Computed values

With PET-MAD-S 1.6+D3(BJ) (machine-learned potential), we obtain for ordered Sc0.75In0.25N [Cmmm] an energy relative to the C2/m order with 46% unlike pairs of -5.558 meV/atom.